Simulation summary

Q: What does r²SCAN shifted to the HSE06 gap give for CsKPdH4 (I-4m2)?
A: The ordinary-ray index of refraction at a wavelength of 589 nm is 1.78 and the refractive index n in the crystallographic c direction at λ = 589 nm is 1.76.

Q: What does r²SCAN+U give for orthorhombic KNiScF$_6$ (Imma, no. 74)?
A: The VB1–VB2 splitting in the spin channel of the VBM is 0.08 eV.

Task: estimate the r²SCAN result for orthorhombic Sr$_3$Ag$_5$In$_6$ (Pmmn, no. 59).
Answer: partial DOS of Sr 4d states at E$_F$ per eV and Sr atom 0.45, partial DOS of Ag 4d states at E$_F$ per eV and Ag atom 0.051, partial DOS of In 5s states at E$_F$ per eV and In atom 0.058 and partial DOS of In 5p states at E$_F$ per eV and In atom 0.49

Task: estimate the r²SCAN result for triclinic Au$_8$In$_2$Bi (P$\bar{1}$, no. 2).
Answer: width of the hyperbolic region 0.00 eV and avg. Im ε$_{inter}$ for λ from 800 to 2500 nm 59

Task: estimate the r²SCAN result for tetragonal La$_2$Ni$_4$CuGa$_3$ (P$\bar{4}$m2, no. 115).
Answer: absolute value of eQV_zz/h at the copper nucleus 7.75 MHz and Cu NQR frequency ν$_{NQR}$ (highest line) 3.87 MHz

Q: What does r²SCAN give for tetragonal PtAg$_3$ (P4/mmm, no. 123)?
A: The DOS at the Fermi level (SOC included) is 0.37 per eV per atom.

Q: What does r²SCAN give for orthorhombic La$_2$Pd$_5$Au$_5$ (Pmmm, no. 47)?
A: The abs. cross section per particle volume (small sphere in water, 400–700 nm) is 18 μm²/μm³ and the abs. cross section per particle volume (small sphere in water, 700–1350 nm) is 4.5 μm²/μm³.

Q: What does r²SCAN give for tetragonal CoRh$_3$Ir$_{12}$ (P4/mmm, no. 123)?
A: The E$_{form}$ is 0.00 eV per atom.

Task: estimate the r²SCAN result for tetragonal Sc$_2$MgRh$_4$Ga (P4/mmm, no. 123).
Answer: abs. cross section per particle volume (small sphere in water, 400–700 nm) 19 μm²/μm³ and abs. cross section per particle volume (small sphere in water, 700–1350 nm) 5.0 μm²/μm³

Q: What does r²SCAN+U give for orthorhombic LaCeF$_6$ (Amm2, no. 38)?
A: The E$_{form}$ is -4.48 eV per atom.

Q: What does r²SCAN+U give for monoclinic Na$_2$CuFeF$_7$ (Cc, no. 9)?
A: The electron effective mass at 5° from [101] is 48 m_e.

Q: What does r²SCAN+U give for monoclinic LiBaCoF$_6$ (P2$_1$/c, no. 14)?
A: The principal EFG component V$_{zz}$ at the Li site is -0.082 ×10²¹ V/m², the η of the EFG at Li is 0.61, the absolute value of eQV_zz/h at the lithium nucleus is 0.080 MHz, the Li NQR frequency ν$_{NQR}$ (highest line) is 0.042 MHz, the principal EFG component V$_{zz}$ at the Ba site is -7.12 ×10²¹ V/m² and the η of the EFG at Ba is 0.53.

Task: estimate the HSE06 result for orthorhombic lead bromide chloride (Pnma, no. 62).
Answer: calculated minimum direct band gap 4.55 eV, calculated E$_g$^SOC 3.70 eV and calculated SOC-corrected minimum direct gap 3.91 eV

Q: What does r²SCAN give for orthorhombic Ba$_2$BiCu$_4$O$_8$ (Cmmm, no. 65)?
A: The elastic stiffness C44 is 17.5 GPa, the elastic stiffness C55 is 73.0 GPa and the elastic stiffness C66 is 59.1 GPa.

Task: estimate the r²SCAN+rVV10 result for monoclinic Cs$_2$AcScTe$_4$ (P2/m, no. 10).
Answer: shortest Sc–Te distance 3.00 Å, shortest Ac–Te distance 3.29 Å and shortest Cs–Te distance 3.70 Å

Q: What does r²SCAN+U give for monoclinic Na$_2$Cu(NO$_3$)$_4$ (P2$_1$/c, no. 14)?
A: The average volume per atom is 12.7 Å³/atom.